DFT results

According to rev-vdW-DF2, the H/Pd(111) adlayer (hydrogen coverage 10.1 nm⁻²) (remark: this method missed its lab check on pure metals) has a mean adsorption energy per H atom (H taken from gaseous ½ H2, negative if exothermic) of -0.54 eV.
According to RPBE on rescaled rev-vdW-DF2 geometries, the H/Rh(100) adlayer (hydrogen coverage 10.4 nm⁻²) (remark: the same calculation in rev-vdW-DF2 missed its lab check on pure metals) has a mean adsorption energy per H atom (H taken from gaseous ½ H2, negative if exothermic) of -0.35 eV.